DFT results

1. ordered Cd₀.₅Zn₀.₅S₀.₇₅Se₀.₂₅(11-20) (R3m), 6.0 Å thin film: HSE06 conduction band minimum below the vacuum level 3.59 eV
2. TaRh₈ (I4/mmm): PET-OMat-S (machine-learned potential) G_VRH 126.6 GPa, E_Hill 323.2 GPa, C11 439.8 GPa, C12 98.91 GPa, C13 185.3 GPa, C33 351.2 GPa
3. CuTa2O6 (P-1), (001) surface, 5.9 Å film: r2SCAN+SOC (remark: not the ground state) highest spin moment of any atom 0.687 μ_B, maximum absolute m_orb over all atomic sites 0.036 μ_B
4. PbSnSeTe (Pmm2): r2SCAN unit-cell edge length a 4.416 Å, b-axis length 6.313 Å, cell length c 9.010 Å
5. ScSi₂TaO₈ (I-4), neutral interstitial oxygen (Oᵢ), calculated in a cell of 24 atoms: r2SCAN maximum change in position of a host atom 0.826 Å
6. ramsdellite TiO₂(100), 4.7 Å thin film: HSE06 conduction band minimum below the vacuum level 4.27 eV; vs measured: TiO2 (phase not stated): electron affinity 4.1 eV (from conduction band minimum versus vacuum)
7. cubic Hf3N4 (I-43d), Mn substituting for Hf, 4.17% Mn: SCAN+rVV10 (remark: doubtful: the moment doesn't fit the electron count, so bands are partly filled on this k-mesh) cell spin magnetic moment 3.227 μ_B, highest spin moment of any atom 3.309 μ_B
8. La₂GaTe(11-20) (R-3m), 10.8 Å thin film: r2SCAN density of states within about 0.2 eV of the Fermi energy 0.629 states/eV per atom
9. NiAs-type IrSb: PBEsol density of states within about 0.2 eV of the Fermi energy 0.477 states/eV per atom, average Fermi velocity 7.464 10⁵ m/s
10. Zr₂NbTe₆ (C2/m), freestanding sheet, 2-layer stack: r2SCAN work function 4.83 eV
11. Sc₄Ni₅Zn (P4/mmm): SG4 density of states within about 0.4 eV of the Fermi energy 0.639 states/eV per atom
12. orthorhombic CuGeO₃ (Pmma), ruthenium at the germanium position (RuGe), x_Ru = 25%: HSE06 (remark: not the ground state; doubtful) cell spin magnetic moment 3.999 μ_B
13. ScIn2AlN4 (R3m), Ge substituting for Al, 1 in 4: r2SCAN calculated max. energy gap near E_F 1.060 eV, calculated HOMO-LUMO energy gap ΔE_HL 0.000 eV
14. MgSn₃O₄ (C2/m), freestanding sheet, 2-layer stack: HSEsol calculated energy gap 2.19 eV
15. In₄Al₃AsSb₆ (Cm), neutral vacant indium site (VIn) (site 2 of 4), 42-site supercell, all Δμ = 0 relative to the elemental phases: LDA (remark: doubtful: it includes the strain energy of another functional's geometry) E_f 2.26 eV
16. RhNi₃Cu₃ (Cm): PBEsol mean atomic volume 11.4 A^3/atom